amorphous In-Ga-Zn oxide (In:Ga:Zn = 1:1:2), O atom (bonded to 2 Ga and 1 Zn; 3.06 Å from the defect) at an O vacancy (charge 0; the missing O was bonded to 2 In and 1 Ga; nearest metals Ga at 1.5 Å, In at 1.7 Å, In at 2.2 Å, Ga at 3.3 Å and Ga at 3.5 Å); r²SCAN (remark: such values missed their lab check; a learned potential made the glass); quadrupole coupling C_Q of ¹⁷O 5.26 MHz; field-gradient asymmetry η 0.60
amorphous ternary oxide containing gallium and zinc in a mole ratio of 5 to 1, Ga atom (bonded to 5 O; 3.36 Å from the defect) at an O vacancy holding one H (charge -1; as H on metal; the missing O was bonded to 3 Ga and 1 Zn; nearest metals Ga at 1.6 Å, Ga at 1.7 Å, Ga at 2.3 Å, Zn at 2.6 Å and Ga at 3.4 Å); HSE06 on r2SCAN geometries (remark: such values missed their lab check; a learned potential made the glass; metals trap two of the electrons); quadrupole coupling C_Q of ⁷¹Ga -11.2 MHz
monoclinic ZrO2, Si-Sr pair (Si_Zr–Sr_Zr), charge -1, spin 1/2, about C1 symmetry, nucleus: Zr with 7 O at 2.08 to 2.27 Å, 2.27 Å from the atom with the most spin; r2SCAN on HSE06 geometries (remark: this charge is never the stable one; the isotropic part lacks core polarization; in a test radical the isotropic part was over 25% off the all-electron value); axial ⁹¹Zr hyperfine coupling b (A∥ = a + 2b) -0.38 MHz
three-step thermal ALD of Ni2Al3 with Ni(CH2CHCH2)2, Al(CH3)2Cl and H2 pulses, in that order, on Al-terminated Ni2Al3(10-11), doses: 10 Pa for 2 s then 100 Pa for 10 s then 100 Pa for 10 s, with 5 s purges; a mean-field microkinetic model on RPBE//rev-vdW-DF2 (worse than guessing on published processes) (remark: this model missed its lab check; growth from the precursor alone may be false; the precursor already loosens a ligand as it lands; the model has no sink for the precursor's carbon, so any that stays limits growth; the cycles deposit an excess of the co-reactant's metal, off the film's composition, with solid C favoured; the co-reactant alone keeps depositing its own metal); net Al growth per cycle (400 °C) 85 atoms/nm²; net Ni growth per cycle (400 °C) 0.36 atoms/nm²
AlIr (Pm-3m, cubic), randomly distributed Mg_Al substitutional defects, c = 6.1/100 per lattice site, or 12% relative to Al sites only; PBEsol; shortest distance from Mg to the nearest Mg 2.95 Å; shortest distance from Mg to the nearest Al 2.96 Å; shortest distance from Mg to the nearest Ir 2.58 Å; shortest distance from Al to the nearest Al 2.98 Å; shortest distance from Al to the nearest Ir 2.52 Å; shortest distance from Ir to the nearest Ir 2.90 Å
Y2O3 glass, one triplet O2 molecule, at one cell's bottleneck, in a ring of 4 Y and 4 O atoms, centred 1.74 Å from the nearest atom of the undisturbed glass, closest contact O to O 2.08 Å; rev-vdW-DF2 on r2SCAN+rVV10 geometries (remark: not checked against measurements; a learned potential made the glass; the search can miss sites where the gas takes an electron or reacts; for the intact gas, which may also react with the glass; the gas is partly an ion, which semilocal DFT favours; some of the gas's spin passes to the glass; the barrier is only a lower bound for its path); barrier to permeation (highest point of the easiest path through the glass, relative to the free gas) 1.38 eV; barrier to diffusion (highest point of the easiest path through the glass, relative to the lowest site) 1.48 eV
hydroxylated α-Al2O3(0001) surface with 5.1 terminal and 5.1 bridging OH groups per nm², C atom (in C4H13N2Si; bonded to 3 H and N; one of 4 alike) of the adsorbed product of the step O-H* + SiH(NMe2)3 → O-SiH(NMe2)2* + HNMe2, coverage 0.73 × 10¹⁴ cm⁻²; HSE06 ΔSCF on r2SCAN+rVV10 geometries (remark: not checked against measurements; the product may have lower forms); core-level C 1s binding-energy shift (relative to C bonded to 3 H and N in gaseous SiH(NMe2)3) -0.40 eV
β-phase Si3N4(0001) at coverages of 6.0 NH2 nm⁻² and 6.0 NH nm⁻², reaction N-H* + TiBr4 → N-TiBr3* + HBr (first ligand exchange), lateral cell size 1.50 nm²; HSE06-D3(BJ)//r2SCAN+rVV10 with a ωB97M-V cluster correction (remark: not checked against measurements); adsorption energy before reaction (negative if bound) -1.07 eV; reaction energy (from the separated reactants to the separated products) -0.27 eV; reaction energy (from the separated reactants to the adsorbed products, before desorption) -0.35 eV; desorption energy of the gaseous product 0.08 eV
InGaZnO4 in the amorphous phase, O atom (neighbours In at 2.07 Å (which has 5 O), Zn at 2.08 Å (4 O), In at 2.12 Å (5 O); 2.0 Å from the defect) at an O vacancy with one H 3.5 Å away (charge -1; as H on metal; the missing O was bonded to 3 In and 1 Zn; the metals nearest to the vacant site are Zn at 1.5 Å, Zn at 1.7 Å, Zn at 1.8 Å, Zn at 2.4 Å and Zn at 3.2 Å); HSE06 ΔSCF on r2SCAN geometries (remark: not checked against measurements; a learned potential made the glass; metals trap two of the electrons, and in HSE06 such forms are almost never as stable as charge +1; includes a lasting rearrangement of the glass; without the cell's charged background, about 0.2 eV higher per unit of positive charge); core-level O 1s binding-energy shift (relative to its element's mean in the defect-free film) -1.24 eV
hydroxylated m-HfO2(-111) with 2.3 terminal and 2.3 bridging OH groups per nm², band of the Hf-O stretch of OH bonded to Hf (one mode per cell) at the reacting site before the step O-H* + SiCl4 → O-SiCl3* + HCl, A_cell = 1.3 nm²; rev-vdW-DF2; mean length of the stretching bonds 2.050 Å
Ge(110) with a single hydrogen atom chemisorbed on each first-layer germanium atom, etch step (*Ge)(*GeH)2Ge• + Cl2(g) → (*Ge)(*GeH)2GeCl + Cl(g) (the dangling bond taking Cl from Cl2), 1.36 nm² slab model; HSE06-D3(BJ)//r2SCAN+rVV10 with a ωB97M-V cluster correction (remark: not checked against measurements; other bonds change too; without the halogen atom's spin-orbit coupling); reaction energy (from the separated reactants to the separated products) -1.30 eV; reaction energy (from the separated reactants to the adsorbed products, before desorption) -2.77 eV
fluorinated rutile SnO2(110), with 9.3 F per nm², reaction Sn* + 4 F* + 4 Htfac(g) → Sn vacancy + Sn(tfac)4(g) + 4 HF(g) (tfac = trifluoroacetylacetonate) at a top Sn atom (originally bonded to 5 O and 1 F), 1.29 nm² cell; rev-vdW-DF2//r2SCAN+rVV10 (remark: r2SCAN+rVV10 missed its lab check on which materials etch; sensitive to the slab's thickness; the last uptake includes an O atom's return to its site); overall reaction energy per atom removed 4.93 eV
diamond cubic Si (Fd-3m), Al on Si's site next to interstitial C, net spin 0 μB at charge +1 and 1 μB at charge 0, in a metastable form at charge 0; r2SCAN + one-dimensional multiphonon theory with HSE06 coupling (remark: it has rearranged away from the named sites; the same atoms are lower as another defect; other routes probably dominate; such values missed their lab check badly, and real capture can be far faster); direct multiphonon capture cross-section at 300 K (hole capture at charge 0) 5.4e-19 cm²
amorphous ternary oxide containing indium and gallium in a mole ratio of 2 to 1, O atom (bonded to 3 In and 1 Ga; 2.94 Å from the defect) at an O vacancy with one H 2.6 Å away (charge -1; as H on metal; the missing O was bonded to 3 In and 1 Ga; the metals nearest to the vacant site are In at 1.7 Å, Ga at 2.2 Å, In at 2.2 Å, Ga at 2.5 Å and Ga at 3.5 Å); LAK on r2SCAN geometries (remark: such values missed their lab check; a learned potential made the glass; metals trap two of the electrons, and in HSE06 such forms are almost never as stable as charge +1); quadrupole coupling C_Q of ¹⁷O 2.75 MHz
alpha-quartz SiO2 (P3221, trigonal), Mg-Mg pair (Mg_Si–Mg_Si), charge -1, spin 1/2, about C1 symmetry, nucleus: O with 1 O at 1.32 Å and 1 Si at 1.70 Å, 1.32 Å from the atom with the most spin; PBEsol on HSE06 geometries; isotropic ¹⁷O hyperfine coupling a -12.2 MHz; axial ¹⁷O hyperfine coupling b (A∥ = a + 2b) -49.8 MHz; quadrupole coupling eQVzz/h of ¹⁷O -12.8 MHz; net spin on the atom (in its Voronoi cell) 0.280 electrons
intact Si–O bond close to the interface of SiO2 on Si0.75Ge0.25(001) strained to the Si lattice, 0.8 Å into the amorphous SiO2 from interface 1, total charge 0, reaction: Si-O + HF → Si-F + H-O; r²SCAN (remark: one path at one site in one model; not checked against measurements); forward barrier 1.71 eV; reverse barrier 0.38 eV; reaction energy (final less initial state) 1.33 eV
the aqueous cleavage of the Zn-O bond of Zn(OH)(H2O)2-OZn(OH)(H2O)2 (a cluster model of an oxide of In, Ga, Zn or Sn, such as IGZO or ITO) by acetic acid, 3 further explicit waters, etchant at 1 mol/L, a path on which the metal first binds the new group; ωB97M-V/SMD//B3LYP-D4 (remark: this method missed its lab check; the metal has fewer neighbors than in many solids, so may react far more easily than its film; the metal may hold too few waters; ωB97M-V's barriers on metals are below measured ones; forms with a further bridge, which can be much lower, were left out); gas-phase electronic part of the Gibbs energy barrier at 25 °C 2.6 kJ/mol; continuum solvation part of the Gibbs energy barrier at 25 °C 29.3 kJ/mol; zero-point part of the Gibbs energy barrier at 25 °C -0.3 kJ/mol; thermal enthalpy part of the Gibbs energy barrier at 25 °C -4.7 kJ/mol; entropic (-TΔS) part of the Gibbs energy barrier at 25 °C 8.9 kJ/mol
protonolysis reaction In(NH2)2F(g) + NH3(g) → In(NH2)3(g) + HF(g); ωB97M-V//ωB97X-D3(BJ); reaction enthalpy at 298 K 61.9 kJ/mol; Gibbs energy of reaction at 100 °C and 1 bar 65.6 kJ/mol; Gibbs energy of reaction at 200 °C and 1 bar 66.1 kJ/mol; Gibbs energy of reaction at 300 °C and 1 bar 66.4 kJ/mol; Gibbs energy of reaction at 400 °C and 1 bar 66.5 kJ/mol
amorphous 3:2:1 indium-gallium-zinc oxide, Ga atom (bonded to 5 O; to 6 O without the defect; 2.39 Å from the defect) at an O vacancy with one H 2.3 Å away (charge -1; as H on metal; the missing O was bonded to 2 In and 2 Ga; the metals nearest to the vacant site are In at 1.8 Å, Ga at 2.2 Å, In at 2.4 Å, Ga at 2.4 Å and In at 2.8 Å); r²SCAN (remark: not checked against measurements; a learned potential made the glass; metals trap two of the electrons, and in HSE06 such forms are almost never as stable as charge +1; without the cell's charged background, about 0.2 eV higher per unit of positive charge; with the core hole its sign may differ); initial-state Ga 1s binding-energy shift (relative to its element's mean in the defect-free film) -0.20 eV; initial-state Ga 1s binding-energy shift (relative to the same atom without the defect) 0.28 eV
Ti–N bond cleavage in Ti(OH)3-NHTi(OH)3 (a cluster model of an oxidized titanium nitride surface) by H2SO4 in aqueous solution, explicit solvation by 3 extra waters, 1 molar etchant in preassociated form, bond from metal to entering group formed first; ωB97M-V/C-PCM//B3LYP-D4 (remark: this method missed its lab check; includes the metal's uptake of water; the metal may hold too few waters; forms with a further bridge, which can be much lower, were left out); Gibbs energy of the reactant complex relative to the separated reactants (25 °C) -100.0 kJ/mol; Gibbs energy of the first transition state relative to the separated reactants (Ti-O forms, 25 °C) -88.8 kJ/mol; Gibbs energy of the second transition state relative to the separated reactants (Ti-O forms, 25 °C) -111.9 kJ/mol; Gibbs energy of the third transition state relative to the separated reactants (Ti-N breaks, 25 °C) -101.1 kJ/mol
Ir(111), with a quarter layer of O in fcc hollows (2×2), N atom (bonded to 2 H and C, and to Ir of the surface; donating 2 H bonds to O) of intact adsorbed MeNH2, coverage 0.98 per nm²; RPBE ΔSCF on r2SCAN+rVV10 geometries (remark: not checked against measurements); core-level N 1s binding-energy shift (relative to N bonded to 2 H and C in gaseous MeNH2, after adding the adsorbate-free surface's work function) 0.32 eV
h-BN (P63/mmc, hexagonal), Be-Be pair (Be_B–Be_B), at the measured lattice, charge +1, spin 3/2, about C1 symmetry, nucleus: B with 3 N at 1.43 to 1.45 Å, 1.43 Å from the atom with the most spin; r2SCAN on HSE06 geometries; quadrupole coupling eQVzz/h of ¹¹B 3.89 MHz; net spin on the atom (in its Voronoi cell) -0.003 electrons
gas-phase reaction HfCpCl3 + Si(CH3)(OSiH3)3 → Hf(CH3)CpCl2 + SiCl(OSiH3)3, second reactant: a molecular model of a methyl; surface modeled: a low-k organosilicate; ωB97X-D3(BJ); reaction entropy at 298 K and 1 bar 13.6 J/(mol K)
NH-terminated TiN(111) (1 ML of NH on the sites of the next N layer), N atom (in F2HN, which has no bond to the surface; bonded to H and 2 F; donating an H bond to N) of reacted NF3 (split into F2HN (with H from the slab, with no bond to the surface) and F (on Ti)), coverage 1.08 × 10¹⁴ cm⁻²; r2SCAN+rVV10 (remark: an idealized termination; other products may be lower); bond length N-H 1.05 Å; shortest bond length N-F 1.41 Å; longest bond length N-F 1.42 Å; hydrogen-bond length from H to its acceptor (donated to N) 1.94 Å; height above the adsorbate-free surface's top heavy atom 2.8 Å